A phosphorus-on-tellurium substitution in chalcopyrite silver indium telluride (1/16 substitution) was studied in PET-OMAD-S+D3(BJ) (machine-learned potential), where its substitution energy equals 0.62 eV.

A cobalt-on-osmium substitution in H6Li4Os (R-3c, no. 167) (1/4 substitution) was studied in optB88-vdW (remark: doubtful: it includes the strain energy of another functional's geometry), where its substitution energy equals 1.01 eV.

A palladium-on-copper substitution in CuRbTe3 (C2/c, no. 15) (1/6 substitution) was studied in HSE06 (remark: doubtful: it includes the strain energy of another functional's geometry), where its substitution energy equals -0.69 eV.

Within HSE06, a gold-on-nickel substitution in ClHNiO (Cm, no. 8) (1/9 substitution) (remark: doubtful: it includes the strain energy of another functional's geometry) is found to have a substitution energy of 4.33 eV.

A sulfur-on-antimony substitution in ordered GaP0.2As0.6Sb0.2 (Cm, no. 8) (1/5 substitution) was studied in r2SCAN+SOC (remark: doubtful: it includes the strain energy of another functional's geometry), where its substitution energy equals -0.30 eV.

A bismuth-on-tin substitution (next to 3 Cu and 3 Ni) in AuCuNi2Sn4 (P-3m1, no. 164) (1/16 substitution) was studied in PBEsol, where its substitution energy equals 0.46 eV.

An aluminum-on-magnesium substitution in MgO3Zn2 (C2221, no. 20) (1/8 substitution) was studied in r2SCAN, where its substitution energy equals -0.36 eV.

Hf substituting for Ca (site 2 of 2) in CaPd3Si2 (Imm2) (1 in 6) was studied in r2SCAN, where its substitution energy equals 1.84 eV.

Within PBEsol, Mg substituting for Si in SiN2 (Pa-3) (1 in 16) is found to have a substitution energy of 4.55 eV.

A sodium-on-strontium substitution in CCsFO3Sr (Amm2, no. 38) (1/4 substitution) was studied in r2SCAN, where its substitution energy equals 5.30 eV.

Within r2SCAN, In substituting for Hg (site 2 of 2) in CdHg4Te5 (Cm) (1 in 12) (remark: doubtful) is found to have a substitution energy of -0.12 eV.

Within PBEsol, a lithium-on-palladium substitution in PdPt5 (P4/mmm, no. 123) (1/4 substitution) is found to have a substitution energy of -1.19 eV.

A bismuth-on-mercury substitution in HgSe3Zn2 (Cc, no. 9) (1/6 substitution) was studied in r2SCAN (remark: doubtful), where its substitution energy equals 1.46 eV.

Within r2SCAN+SOC, a nitrogen-on-carbon substitution (next to 4 Ge) in C3Ge6Si5 (Cm, no. 8) (1/6 substitution) (remark: doubtful: it includes the strain energy of another functional's geometry) is found to have a substitution energy of -0.11 eV.

Within SCAN, a selenium-on-sulfur substitution in a sheet of hafnium disulphide (1/24 substitution) (remark: doubtful: it includes the strain energy of another functional's geometry) is found to have a substitution energy of 0.47 eV.

A gold-on-mercury substitution in HgK2SiTe4 (I-42m, no. 121) (1/4 substitution) was studied in LDA (remark: doubtful: it includes the strain energy of another functional's geometry), where its substitution energy equals 0.99 eV.

Se substituting for Te (site 3 of 5) in TlGe3SbTe5 (Cm) (1 in 15) was studied in PBEsol, where its substitution energy equals -0.15 eV.

Within PET-OMat-S (machine-learned potential), an iodine-on-tellurium substitution (site 2 of 6) in CsSiTe3 (Cc, no. 9) (1/24 substitution) is found to have a substitution energy of 0.15 eV.

Within r2SCAN, an iron-on-gallium substitution in GaGeNi2O6 (R3, no. 146) (1/4 substitution) is found to have a substitution energy of 1.15 eV.

Within r2SCAN+D3(BJ), an indium-on-silicon substitution (site 5 of 5) in triclinic CaO5Si2 (1/8 substitution) is found to have a substitution energy of 7.09 eV.

Cl substituting for O (1-fold site) in BaH5O3Br (P4/nmm) (1 in 12) was studied in HSE06+D3(BJ) (remark: doubtful: it includes the strain energy of another functional's geometry), where its substitution energy equals 3.66 eV.

A palladium-on-copper substitution (site 1 of 2) in enargite-type copper selenophosphate (1/12 substitution) was studied in PET-OMat-S (machine-learned potential), where its substitution energy equals 0.41 eV.

A germanium-on-antimony substitution in Ba2Mg4SbSn3 (P-4m2, no. 115) (1/4 substitution) was studied in HSE06 (remark: doubtful: it includes the strain energy of another functional's geometry), where its substitution energy equals 0.68 eV.

Within r2SCAN, Al substituting for Fe in Fe2Pd5 (P-1) (1 in 8) is found to have a substitution energy of -1.79 eV.

An iron-on-nickel substitution in AgCu2Ni (P4/mmm, no. 123) (1/8 substitution) was studied in r2SCAN+rVV10, where its substitution energy equals 0.27 eV.

Within r2SCAN+rVV10, a titanium-on-gallium substitution in D03 Fe3Ga (Fm-3m, no. 225) (1/8 substitution) (remark: doubtful) is found to have a substitution energy of -0.64 eV.

A vanadium-on-tantalum substitution (site 1 of 2) in C6Hf3NbTa2 (P3m1, no. 156) (1/6 substitution) was studied in r2SCAN, where its substitution energy equals 0.82 eV.

A selenium-on-sulfur substitution (site 3 of 3) in platinum sesquisulfide (C2/m, no. 12) (1/18 substitution) was studied in optB88-vdW (remark: doubtful: it includes the strain energy of another functional's geometry), where its substitution energy equals 0.45 eV.

Within HSE06, a chlorine-on-oxygen substitution (next to 1 W) in hexagonal tungstic oxide (P63/mcm, no. 193) (1/18 substitution) (remark: doubtful: it includes the strain energy of another functional's geometry) is found to have a substitution energy of 2.17 eV.

An indium-on-germanium substitution in Ga2GeNa2Se6 (Fdd2, no. 43) (1/4 substitution) was studied in HSE06, where its substitution energy equals 0.64 eV.

Within r2SCAN, a gallium-on-cadmium substitution in ordered Cd0.5Hg0.5Te (I-42d, no. 122) (1/8 substitution) (remark: doubtful) is found to have a substitution energy of 0.79 eV.

A gold-on-copper substitution (4-fold site) in Ba2Cu3MgSb4 (C222, no. 21) (1/9 substitution) was studied in BEEF-vdW (remark: doubtful: it includes the strain energy of another functional's geometry), where its substitution energy equals -0.43 eV.